When MgLa$_2$GeO$_6$ in R$\bar{3}$ (+3% uniaxial strain along [11-20]) is calculated with r2SCAN meta-GGA, the static permittivity is 26.3.

We ran MACE-MPA-0+D3(BJ) (machine-learned potential) on In$_2$Al$_2$NP$_3$ in Amm2 (-4.5% biaxial strain in the (001) plane) (remark: without LO-TO splitting) and found that its top optical phonon is 609 cm⁻¹.